{"compound": "wurtzite ZnO with scandium substituted on 8.33% of cation sites and a compensating cation-vacancy concentration of 4.17% of cation sites", "system": "unstressed, disorder represented by a single Zn₄₂Sc₄O₄₈ quasirandom cell", "method": "HSE06", "remark": "not checked against measurements; functionals disagree widely", "electromechanical coupling factor kt² [%]": 33.3}
{"compound": "amorphous In-Ga-Zn-O (In:Ga:Zn = 1:3:6)", "system": "O atom (bonded to 1 In and 2 Zn at 1.89 to 2.02 Å), pristine, quenched model 7", "method": "r2SCAN with semicore states", "remark": "such values missed their lab check; a learned potential made the glass", "¹⁷O C_Q [MHz]": 4.46}
{"compound": "the gas-phase ligand exchange ReF6 + SiCl4 → ReClF5 + SiCl3F", "method": "ωB97M-V//ωB97X-D3(BJ)", "Eckart tunnelling factor κ at 100 °C for the highest TS": 1, "Eckart tunnelling factor κ at 200 °C for the highest TS": 1, "Eckart tunnelling factor κ at 300 °C for the highest TS": 1, "Eckart tunnelling factor κ at 400 °C for the highest TS": 1}
{"compound": "CoSi", "space_group": "P2₁3, No. 198", "system": "H at a vacancy trap on the Si sublattice, H coordinated by 3 Co", "method": "r2SCAN", "remark": "not checked against measurements", "vacancy trapping energy of interstitial hydrogen neglecting zero-point energy (positive when trapping is favorable) [eV]": 1.39, "binding energy E_b between the vacancy and the H interstitial (zero-point vibrations included, positive if binding is favourable) [eV]": 1.41}
{"compound": "Al,H-codoped polar orthorhombic Hf₀.₅Zr₀.₅O₂ (Pca2₁) with Al on 3.12% of cation sites and H on 1.56% of anion sites", "system": "fully relaxed, one Zr₁₆Hf₁₅AlO₆₃H special quasirandom structure (SQS), single-domain, x_1 along the long axis and x_3 along P, with P referenced to fluorite", "method": "LDA", "remark": "not checked against measurements", "piezoelectric strain coefficient d33 [pm/V]": -3.5, "piezoelectric strain coefficient d31 [pm/V]": -1.1, "piezoelectric strain coefficient d32 [pm/V]": -2.3, "piezoelectric strain coefficient d15 [pm/V]": -1.8, "piezoelectric strain coefficient d24 [pm/V]": 8.3, "d33,f with in-plane substrate clamping, along c [pm/V]": -4.65}
{"compound": "fluorine substituting for oxygen in amorphous gallium zinc oxide with Ga:Zn = 5:1", "system": "in place of an O atom that had three Ga nearest neighbors at 1.84, 1.88 and 1.90 Å", "method": "HSE06 (relaxed in HSE06)", "remark": "a learned potential made the glass; not checked against measurements; one site in one model", "Fermi level, counted upwards from the conduction band minimum, at which the ion takes two electrons and parts into a neutral O vacancy and a distant ion (charge +1) [eV]": 0.18}
{"compound": "aqueous oxidation of the Ge-Si bond of Ge(OH)2-Si on an edge of a ten-atom cage cut from silicon and capped with H, as on a (100) face, with Si elsewhere (a cluster model of SiGe) by H2O2", "system": "3 additional explicit water molecules, 1 M etchant, stepwise oxidation", "method": "ωB97M-V/SMD//B3LYP-D4", "remark": "this method missed its lab check", "electronic energy of the entrance-channel complex relative to the separated-reactant asymptote [kJ/mol]": -51.9, "electronic energy of the first transition state (Si–O bond formation with 2 hydrogen transfers) with respect to the isolated reactants [kJ/mol]": 20.3, "electronic energy of the first intermediate relative to the separated reactants (with the bond whole) [kJ/mol]": -6.8, "ΔE(TS2, Ge–Si cleavage + H transfer) vs. separated reactants [kJ/mol]": -0.9, "electronic energy of the second intermediate relative to the separated reactants (with the bond broken and nothing in its place) [kJ/mol]": -12.5, "electronic energy of the third transition state relative to the separated reactants (Ge-O forms, O-O breaks and 2 H transfers) [kJ/mol]": 29.0}
{"compound": "ligand redistribution NiCl₂(g) + Ga(CH₃)₃(g) → Ni(CH₃)Cl(g) + Ga(CH₃)₂Cl(g)", "method": "collision-limit rate theory on ωB97M-V//ωB97X-D3(BJ)", "remark": "not checked against measurements; no saddle was found, and the real rate may be far lower; the pair may be trapped as a complex", "upper limit to log₁₀ k at 100 °C (high-pressure limit, k in cm³ molecule⁻¹ s⁻¹)": -9.7, "upper limit to log₁₀ k at 200 °C (high-pressure limit, k in cm³ molecule⁻¹ s⁻¹)": -9.6, "upper limit to log₁₀ k at 300 °C (high-pressure limit, k in cm³ molecule⁻¹ s⁻¹)": -9.5, "upper limit to log₁₀ k at 400 °C (high-pressure limit, k in cm³ molecule⁻¹ s⁻¹)": -9.5}
{"compound": "Al₂O₃ on the As-terminated (001) face of In₀.₅Ga₀.₅As", "system": "As atom (bonded to 1 H at 1.52 Å, 1 Ga at 2.50 Å and 1 In at 2.65 Å; bonded to the added H; 0.8 Å into the In0.5Ga0.5As from the interface) at a regular As-As bond with added 2 H (charge 0; 1.2 Å into the In0.5Ga0.5As from the interface) in a stack", "method": "PBEsol ΔSCF on HSE06 geometries", "remark": "atoms' shifts narrowly missed their lab check; one small model of the interface; the alloy is an ordered stand-in; atoms move off their sites", "As 3d core-level shift (CLS) from the mean binding energy inside the In₀.₅Ga₀.₅As in the absence of the defect [eV]": 0.26, "initial-state As 3d CLS vs. the mean line of the defect-free In₀.₅Ga₀.₅As interior [eV]": 0.01, "screening part of ΔBE(As 3d) vs. avg. BE inside defect-free In₀.₅Ga₀.₅As [eV]": 0.25}
{"compound": "SiH(CH₃)₃(ads) → Si(CH₃)₃(ads) + H(ads) on Ir(111) at a Cl precoverage of 7.8 nm⁻²", "system": "surface cell area 1.03 nm²", "method": "optB88-vdW//rev-vdW-DF2", "remark": "the same calculation in rev-vdW-DF2 missed its lab check on clean surfaces' barriers; the search may have missed a lower arrangement of the layer; any barrier to entering the layer is left out", "E_TS relative to the gas-phase reactant [eV]": -0.03}
{"compound": "cleavage of SiH₂(NH₂)-H at its Si-H bond by the OH⁻ anion in water, a cluster model of hydrogen-rich nitride or polysilazane", "system": "3 additional explicit water molecules, 1 M etchant, associative mechanism", "method": "DLPNO-CCSD(T)/CBS//B3LYP-D4 plus ωB97M-V/SMD solvation", "remark": "this method missed its lab check", "ΔG(separated reactants → adduct IM3) at 25 °C [kJ/mol]": 14.0, "G(TS4) − G(separated reactants) for Si-H cleavage at 25 °C [kJ/mol]": 49.8, "Int4 free energy relative to the separate reactants at 25 °C (bond broken, new group on the centre) [kJ/mol]": 17.0, "Gibbs energy of the fifth transition state relative to the separated reactants (Si-N breaks and 2 H transfers, 25 °C) [kJ/mol]": 26.2, "G_rel of the product complex (25 °C, reference: infinitely separated reactants) [kJ/mol]": -80.7}
{"compound": "SiH₂N(CH₃)₂* → SiHN(CH₃)₂* + H* on Si-terminated HfSi(210) (b < c < a)", "method": "optB88-vdW//rev-vdW-DF2", "remark": "the same calculation in rev-vdW-DF2 missed its lab check", "forward barrier E_a,fwd, referenced to the adsorbed reactant [eV]": 0.32}
{"compound": "isolated Pt adatom on Rh(110)", "method": "transition-state theory on RPBE with PBEsol's prefactor", "remark": "the same calculation in r2SCAN+rVV10 missed its lab check on barriers", "hopping rate per path in the second easiest direction at 25 °C [s⁻¹]": 4.8e-10, "hopping rate per path in the second easiest direction at 100 °C [s⁻¹]": 1e-05, "hopping rate per path in the second easiest direction at 250 °C [s⁻¹]": 0.90, "hopping rate per path in the second easiest direction at 400 °C [s⁻¹]": 490}
{"compound": "decomposition of surface-bound cyclo[CH(SiCl₂)CHCHCHCH] to surface cyclopentadienyl and surface SiCl₂ on Mo₅Si₃(110) terminated by Si", "method": "r2SCAN+rVV10//rev-vdW-DF2", "remark": "the same calculation in rev-vdW-DF2 missed its lab check", "forward barrier E_a,fwd, referenced to the adsorbed reactant [eV]": 1.00}
{"compound": "oxygen vacancy with 2 adjacent Hf replaced by 2 Al near the interface between amorphous HfO₂ and amorphous SiO₂", "system": "at a depth of 1.2 Å in amorphous HfO₂ from interface 1", "method": "r2SCAN", "remark": "one site in one model; one charge is only metastable; includes a wider rearrangement of the stack; the same calculation in HSE06 missed its lab check", "(+1/0) charge transition level above the a-HfO₂ VBM [eV]": -1.37}
{"compound": "amorphous In-Ga-Zn-O (In:Ga:Zn = 2:1:3)", "system": "In atom (with a share of the trapped electrons; neighbours O at 2.09, 2.14, 2.16 and 2.54 Å; nearest metal Zn at 2.52 Å; 1.72 Å from the defect) at an O vacancy (charge 0; the missing O was bonded to 3 In and 1 Zn; nearest metals In at 1.7 Å, Zn at 1.9 Å, In at 2.5 Å, In at 2.6 Å and In at 3.2 Å)", "method": "HSE06 ΔSCF on r2SCAN geometries", "remark": "not checked against measurements; a learned potential made the glass; includes a lasting rearrangement of the glass", "core-electron binding energy shift ΔCEBE of In 3d from the In mean in the defect-free film [eV]": -0.69}
{"compound": "elementary step CH₂CCHCCH* + * → CH₂CCHCC* + H* on NiAl(100) with Al termination", "method": "harmonic transition-state theory on r2SCAN+rVV10//rev-vdW-DF2", "remark": "the same calculation in rev-vdW-DF2 missed its lab check on barriers", "log10 of the forward rate coefficient in s⁻¹ at 200 °C": 0.9, "log10 of the forward rate coefficient in s⁻¹ at 300 °C": 3.1, "log10 of the forward rate coefficient in s⁻¹ at 400 °C": 4.7, "log10(k_rev/s⁻¹) at 300 °C, per site at unit coverages": 5.3, "log10 of the reactive sticking probability at 300 °C": 0.0}
{"compound": "wurtzite AlN", "system": "(Ca_Al–Ge_Al) defect complex, charge -1, spin 1/2, about C1 symmetry, nucleus: Ca with 5 N at 2.19 to 2.96 Å, part of the defect, 3.28 Å from the atom with the most spin", "method": "HSE06", "remark": "this charge is never the stable one", "quadrupole coupling constant e²qQ/h of ⁴³Ca [MHz]": -1.22, "quadrupolar asymmetry parameter η_Q": 0.64, "integrated spin magnetization in the atom's Voronoi volume [electrons]": 0.001}
{"compound": "bond cleavage in adsorbed MoOI yielding MoI* + O* on the Mo/Si termination of tetragonal MoSi₂(110)", "method": "harmonic transition-state theory on rev-vdW-DF2", "remark": "this method missed its lab check on barriers; the saddle has no imaginary mode on a rigid slab", "log10 of the forward rate coefficient in s⁻¹ at 200 °C": 0.4, "log10 of the forward rate coefficient in s⁻¹ at 300 °C": 2.5, "log10 of the forward rate coefficient in s⁻¹ at 400 °C": 4.0, "log10(k_rev/s⁻¹) at 300 °C, per site at unit coverages": 9.1}
{"compound": "the aqueous cleavage of the Si-N bond of Si(OH)3-NHSiF3 (a cluster model of silicon nitride) by water (helped by H3PO4)", "system": "3 further explicit waters, etchant at 1 mol/L, associative path", "method": "r2SCAN-D4/SMD//B3LYP-D4", "remark": "this method missed its lab check; the change with temperature is unreliable; ωB97M-V's Si-N barriers are far below those from measured etch rates", "lg(k/s⁻¹) per bond from Eyring theory at 80 °C and c(etchant) = 1 mol/L": 1.5, "lg(k/s⁻¹) per bond from Eyring theory at 160 °C and c(etchant) = 1 mol/L": 1.5}
{"compound": "monoclinic HfO₂", "system": "(Al_Hf–Sc_Hf) defect complex, charge -1, spin 1/2, about C1 symmetry, nucleus: Al with 6 O at 1.84 to 2.18 Å, part of the defect, 1.87 Å from the atom with the most spin", "method": "PBEsol on HSE06 geometries", "remark": "this charge is never the stable one", "²⁷Al quadrupolar coupling constant [MHz]": -4.53, "integrated spin magnetization in the atom's Voronoi volume [electrons]": -0.004}
{"compound": "aqueous complexation reaction [Cu(H₂O)₆]2+ + C₇H₆N₂ = [Cu(C₇H₆N₂)(H₂O)₅]2+ + H₂O", "system": "ligand, in any protonation state: benzimidazole", "method": "LC-ωPBE-D3(BJ)/SMD//B3LYP-D4 with no outer waters", "remark": "the same calculation in ωB97M-V/SMD missed its lab check; the method's mean absolute error on like measurements is 10.4 log units", "log K for binding at 25 °C": 6.7}
{"compound": "gaseous SeCl(NHtBu)", "system": "name: (tert-butylamido)chloroselenium", "method": "binary-encounter-Bethe (BEB) theory on G0W0 levels//ωB97X-D3(BJ)", "remark": "not checked against measurements", "total electron-impact ionization cross section at 70 eV [Å²]": 21.9, "total electron-impact ionization cross section at 100 eV [Å²]": 21.0, "total electron-impact ionization cross section at 200 eV [Å²]": 16.3, "total electron-impact ionization cross section at 500 eV [Å²]": 9.39, "total electron-impact ionization cross section at 1000 eV [Å²]": 5.64}
{"compound": "AlGa₃P₄", "space_group": "P-43m, No. 215", "system": "Nᵢ, ordered alloy", "method": "DD-RSH-CAM", "remark": "a lower state may be missing; a charge may not be stable; this method missed its lab check", "maximum stable charge state, q_max [e]": 2}
{"compound": "sinoite (Si₂N₂O)", "system": "(F_O–v_Si) defect complex, charge -2, C1 symmetry, atom: the defect's F, with 1 Si as neighbours", "method": "r2SCAN", "highest single-atom vibrational wavenumber with all other atoms frozen [1/cm]": 721, "single-atom vibrational frequency along the axis of intermediate stiffness with all other atoms frozen [1/cm]": 231, "ν̃_E (softest axis, all other atoms fixed) [1/cm]": 197}
{"compound": "amorphous Ga-Zn oxide (Ga:Zn = 1:2)", "system": "O atom (neighbours Ga at 1.84 Å (which has 4 O), Zn at 1.89 Å (4 O), Zn at 1.94 Å (4 O)), defect-free, quenched sample 5, 1 eV broadening, energy scale calibrated to ZnO's measured peak", "method": "r2SCAN with half a core hole", "remark": "such values missed their lab check; a learned potential made the glass", "O K-edge absorption onset at a cross section of 0.25 Mb [eV]": 532.31, "O K-edge absorption centroid position in the 528–548 eV window [eV]": 538.87, "E_peak of the O K-edge absorption (single peak) [eV]": 536.6}
{"compound": "amorphous In-Ga-Zn-O (In:Ga:Zn = 3:2:1)", "system": "O atom (neighbours Zn at 1.99 Å (which has 4 O), In at 2.16 Å (5 O), In at 2.17 Å (6 O), In at 2.46 Å (3 O); 2.4 Å from the defect) at an O vacancy (charge 0; the missing O was bonded to 3 In and 1 Ga; nearest metals In at 1.4 Å, Ga at 2.1 Å, In at 2.3 Å, In at 2.6 Å and Zn at 3.3 Å)", "method": "r2SCAN with half a core hole", "remark": "such values missed their lab check; a learned potential made the glass; it may ionize in a larger cell", "ΔE_onset (O K-edge XAS, relative to the same atom without the defect) [eV]": -0.17, "O K-edge NEXAFS centroid shift referenced to the same atom without the defect [eV]": -0.34}
{"compound": "otherwise chlorine-covered silicon (001)-(2×1) surface", "system": "reaction BH3(g) → BH2* + H* (dissociative adsorption) at the two atoms of one dimer (bare Si and bare Si), 2.36 nm² surface cell", "method": "RPBE//r2SCAN+rVV10", "remark": "r2SCAN+rVV10 missed its lab check on barriers; a higher saddle may lie on the way; the saddle covers only a later part of the step; the saddle covers only part of the step", "backward reaction barrier [eV]": 0.06}
{"compound": "clean 2×1-reconstructed Ge(001) surface", "system": "band of the rock of PH2 bonded to Ge (one mode per cell) at the reacting site after the step PH3(g) → PH2* + H* (at the two atoms of one dimer (bare Ge and bare Ge)), cell area 2.6 nm²", "method": "r2SCAN+rVV10", "remark": "not checked against measurements; the product may have lower forms", "infrared intensity per cell for polarization perpendicular to the surface [km/mol]": 1.4}
{"compound": "4H-SiC", "space_group": "P6₃mc, No. 186", "system": "(Al_Si–Oᵢ) defect complex, 4H, q = +1, Si site (4 × C at 1.88–1.89 Å) + C site (4 × Si at 1.88–1.90 Å)", "method": "r2SCAN", "average Bader charge of 2 Si atoms 3.0 Å from the defect center [e]": 2.75, "average Bader charge of 2 C atoms 3.3 Å from the defect center [e]": -2.72, "average Bader charge of 2 Si atoms 3.6 Å from the defect center [e]": 2.75, "average Bader charge of 2 C atoms 3.7 Å from the defect center [e]": -2.74, "net atomic charge from Bader analysis for one Si atom 3.8 Å from the center of the defect [e]": 2.70, "average Bader charge of 2 C atoms 4.3 Å from the defect center [e]": -2.67}
{"compound": "Ni3Si", "space_group": "Pm-3m", "system": "Ge migration by the interstitial mechanism", "method": "optB86b-vdW on r2SCAN geometries", "remark": "not checked against measurements", "migration barrier within the (100) plane [eV]": 0.73, "migration barrier in all three dimensions [eV]": 1.17, "transition-state solution energy of Ge, highest saddle, vs. elemental bulk Ge [eV]": 4.17}
{"compound": "amorphous In-Ga-Zn-O (In:Ga:Zn = 4:1:1)", "system": "O atom (neighbours In at 2.03 Å (which has 4 O), Zn at 2.07 Å (5 O), In at 2.08 Å (5 O); 2.81 Å from the defect) at an O vacancy (charge 0; the missing O was bonded to 4 In; nearest metals In at 2.0 Å, In at 2.1 Å, In at 2.5 Å, In at 2.7 Å and Ga at 3.4 Å)", "method": "HSE06 ΔSCF on r2SCAN geometries", "remark": "not checked against measurements; a learned potential made the glass", "core-electron binding energy shift ΔCEBE of O 1s from the O mean in the defect-free film [eV]": 0.14}